DFT results

* HfNbC₂ (R3̄m), biaxially strained by +2% in the (112̄0) plane: PBEsol+DMFT maximum dynamically screened moment of a d shell in the paramagnetic state 0.086 Bohr magnetons, highest instantaneous on-site magnetic moment of the d electrons 1.647 Bohr magnetons, quasiparticle mass renormalisation 1.040
* Pt₂NiAl (P4/mmm): PBEsol+DMFT maximum dynamically screened moment of a d shell in the paramagnetic state 0.307 Bohr magnetons, highest instantaneous on-site magnetic moment of the d electrons 1.035 Bohr magnetons, quasiparticle mass renormalisation 1.678
* Lu2IrNi3 (R-3m): PBEsol+DMFT maximum dynamically screened moment of a d shell in the paramagnetic state 0.101 Bohr magnetons, highest instantaneous on-site magnetic moment of the d electrons 1.038 Bohr magnetons, quasiparticle mass renormalisation 1.349
* Ru₂Co₂Ni (P2/m): PBEsol+DMFT maximum dynamically screened moment of a d shell in the paramagnetic state 1.079 Bohr magnetons, highest instantaneous on-site magnetic moment of the d electrons 1.702 Bohr magnetons, quasiparticle mass renormalisation 2.296
* Ta₅Fe (P4/mmm): PBEsol+DMFT maximum dynamically screened moment of a d shell in the paramagnetic state 0.463 Bohr magnetons, highest instantaneous on-site magnetic moment of the d electrons 1.827 Bohr magnetons, quasiparticle mass renormalisation 1.196
* LiNi₂Sb (Fm3̄m): PBEsol+DMFT maximum dynamically screened moment of a d shell in the paramagnetic state 0.083 Bohr magnetons, highest instantaneous on-site magnetic moment of the d electrons 0.919 Bohr magnetons, quasiparticle mass renormalisation 1.355
* niobium diboride (I4₁/amd): PBEsol+DMFT maximum dynamically screened moment of a d shell in the paramagnetic state 0.075 Bohr magnetons, highest instantaneous on-site magnetic moment of the d electrons 1.676 Bohr magnetons, quasiparticle mass renormalisation 1.057
* Mn₂CoSn (F4̄3m), biaxially strained by +1% in the (111) plane: PBEsol+DMFT maximum dynamically screened moment of a d shell in the paramagnetic state 3.590 Bohr magnetons, highest instantaneous on-site magnetic moment of the d electrons 3.733 Bohr magnetons